Calculated properties

formula & space group & theory & result \\
\hline
PuSnCl5 & P2_1/m, No. 11 & r2SCAN+rVV10 shifted to the HSE06 gap & n(0) 1.93; ε_inf 3.72; real part of the complex refractive index at 589 nm 1.97; Δn (long-wavelength limit) 0.077; birefringence at a wavelength of 589 nm 0.089; constringence 28 \\
SrNdCuSe2S & Cmcm & r2SCAN shifted to the HSE06 gap & n(0) 2.55; ε_inf 6.51; real part of the complex refractive index at 589 nm 2.77; Δn (long-wavelength limit) 0.075; birefringence at a wavelength of 589 nm 0.078; optical absorption edge at 1 μm⁻¹ (direct transitions only) 2.47 eV \\
Mg2Ta2VO8 & C2/c, No. 15 & r2SCAN+U shifted to the HSE06 gap & n(0) 2.06; ε_inf 4.24; real part of the complex refractive index at 589 nm 2.15; Δn (long-wavelength limit) 0.036; birefringence at a wavelength of 589 nm 0.024; optical absorption edge at 1 μm⁻¹ (direct transitions only) 2.66 eV \\
Mg2Mn3VS8 & C2/m, No. 12 & r2SCAN shifted to the HSE06 gap & n(0) 3.18; ε_inf 10.1; real part of the complex refractive index at 589 nm 2.30; Δn (long-wavelength limit) 0.128; birefringence at a wavelength of 589 nm 1.350; optical absorption edge at 1 μm⁻¹ (direct transitions only) 0.96 eV \\